Calculated properties

Calculations on the chromium vanadium oxide Cr8V3O18 (#1) with HSE06 yield a maximum local magnetic moment of 2.47 μB, a volume magnetization μ0M of 0.00 T and an energy gain of the FM state over the most stable alternative spin configuration of -28 meV per magnetic atom.

With PBEsol, at the ground state's structure, we obtain for K3GdI6 (C2) an estimated energy separation from the Ce³⁺ 5d state to the conduction band minimum of 1.09 eV.